Task: estimate the dielectric-dependent range-separated hybrid r2SCAN result for Re on Hf's site in free-standing monolayer 1T-HfS2 (remark: a charge is only barely stable).
Answer: stable charge state at midgap Fermi level 0.00 e, highest thermodynamically stable charge state 2 e and minimum stable charge state -2 e

Q: What does rev-vdW-DF2 give for WC-type molybdenum phosphide?
A: The closest Mo–Mo separation is 3.196 Å, the closest Mo-P contact is 2.457 Å and the closest P–P separation is 3.196 Å.

Task: estimate the r2SCAN+rVV10 result for the reaction [C2H5O]* + MoOCl4 → Cl* + [C2H5O]MoOCl3 at a full inhibitor layer of ethanol (bound by EtOH + OH* → C2H5O* + H2O; 3.4 per nm²), less one molecule per cell, on amorphous SiO2 surface bearing 4.1 OH groups per nm² (1.45 nm² cell) (remark: one patch of a glass that a learned potential made; the slab has a lower form).
Answer: Bader charge on the reacting Si atom in the transition state 3.31 e, Bader charge on the reacting O atom in the transition state -1.28 e, Bader charge on the reacting Mo atom in the transition state 2.49 e and Bader charge on the reacting Cl atom in the transition state -0.63 e

Q: What does PBE0-D3(BJ) give for the gas-phase reaction NbO(OMe)3 → NbO(OMe)2 + OMe (remark: not checked against measurements)?
A: The bond dissociation energy at 298 K (as an enthalpy) is 431.1 kJ/mol and the reaction entropy at 298 K and 1 bar is 183 J/(mol K).

Task: estimate the rev-vdW-DF2 result for Al(CH3) adsorbed on W(110).
Answer: net Bader charge of the adsorbate 0.72 e, adsorption-induced work function change at a coverage of one adsorbate per 1.14 nm² -0.14 eV and largest harmonic frequency of the adsorbed species 3020 cm^-1

Q: What does B2GP-PLYP-D3(BJ)//ωB97X-D3(BJ) give for the gas-phase dissociative ionization e⁻ + Nb(NtBu)(NEt2) → Nb(NtBu)⁺ + NEt2 + 2 e⁻ (remark: not checked against measurements; a ground state's spin is unsure)?
A: The thermochemical onset at 0 K is 9.85 eV.

Q: What does DFT (r2SCAN) give for B-doped Σ3 (111)[1-10] symmetric tilt grain boundary of fcc Ir (one solute atom per 0.77 nm²) (remark: not checked against measurements)?
A: The free surface segregation energy of an interstitial solute relative to bulk Ir, solute left in place on cleaving (< 0 when bound) is -0.51 eV.

Task: estimate the hybrid DFT (HSE06) result for F at an interstitial site in HfO2 (hafnium dioxide) (P4_2/nmc, no. 137) (remark: a lower state may be missing; a charge may not be stable; the host's gap may be too narrow; this method missed its lab check).
Answer: (+1/-1) level relative to the valence band maximum 2.03 eV and (+1/-1) level's depth below the conduction band minimum 4.28 eV

Task: estimate the DFT (r2SCAN) result for HfO2:Al,Si (P21/c monoclinic), Al on 6.25% and Si on 3.12% of cation sites, compensating vacancies on 1.56% of O sites (stress-free, one quasi-random Hf29Al2SiO63 cell) (remark: not checked against measurements).
Answer: theoretical VBM–CBM gap (counting any defect levels) 4.61 eV

Q: What does scalar-relativistic Hartree-Fock give for a pair of neutral Ne atoms in vacuum (lowest electronic state found, spin-unrestricted) (remark: unlike r2SCAN's)?
A: The net number of unpaired electrons at 0.125 Å is 2, the net number of unpaired electrons at 0.45 Å is 2, the net number of unpaired electrons at 0.5 Å is 2 and the net number of unpaired electrons at 0.9 Å is 0.00.

Q: What does DFT (r2SCAN) give for InP (indium(III) phosphide) (F-43m, no. 216) (in shear on (110) along [001], other stresses relaxed)?
A: The lowest vibrational frequency of a small supercell strained 26.2% in shear (rigid translations removed, imaginary shown as negative) is 1.36 THz.

Q: What does DFT (r2SCAN) give for an In atom (bonded to 4 O; to 5 O without the defect; 3.24 Å from the defect) at interstitial H (charge -1; as a hydroxyl; nearest metals Zn at 2.7 Å, In at 2.7 Å, Ga at 3.0 Å, Ga at 3.1 Å and In at 3.2 Å) in low-density amorphous structure of InGaZnO4 at 5.24 grams per cubic centimetre (remark: such values missed their lab check, which had only other elements; a learned potential made the glass; metals trap two of the electrons, and in HSE06 such forms are almost never as stable as charge +1; includes a lasting rearrangement of the glass)?
A: The C_Q (e²qQ/h) of ¹¹⁵In is -169 MHz and the asymmetry parameter of the nuclear quadrupole interaction is 0.29.

Q: What does hybrid DFT (HSE06) give for a Mo-on-Si substitution in 3C-silicon carbide (F-43m, no. 216) (in its lowest form at each charge) (remark: not checked against measurements)?
A: The (+2/+1) level relative to the valence band maximum is 0.62 eV, the pressure dependence of the (+2/+1) level above EV, d(ET − EV)/dP is 6 meV/GPa and the shift per unit pressure of the (+2/+1) trap depth measured from the conduction band edge, EC − ET is -9 meV/GPa.

Q: What does DFT (r2SCAN) give for Al-doped polar orthorhombic Hf0.5Zr0.5O2 (Pca2₁) with Al on 6.25% of cation sites and charge-compensating vacancies on 1.56% of O sites (clamped to the polar phase's (111) plane at 0% biaxial strain, in its own lowest orientation, one quasi-random Hf15Zr15Al2O63 cell) (remark: not checked against measurements)?
A: The total energy relative to the ferroelectric orthorhombic (Pca2_1) film is 0.0 meV per formula unit.

Task: estimate the r2SCAN+rVV10 result for the H adatom on Cl-terminated Si(111), each top Si atom bearing one Cl (coverage 0.87 per nm²) (remark: at best metastable, as a reacted form is lower in r2SCAN+rVV10; a bond of the surface opens).
Answer: adsorbate-induced shift of the vacuum level -0.01 eV and absolute net spin population of the adsorbate from Hirshfeld analysis 0.05 μ_B

Task: estimate the B2GP-PLYP-D3(BJ)//ωB97X-D3(BJ) result for the gas-phase dissociative ionization e⁻ + InMe(acac) → InMe + acac⁺ (rearranged) + 2 e⁻ (acac: acetylacetonato) (remark: not checked against measurements).
Answer: thermochemical onset at 0 K 10.79 eV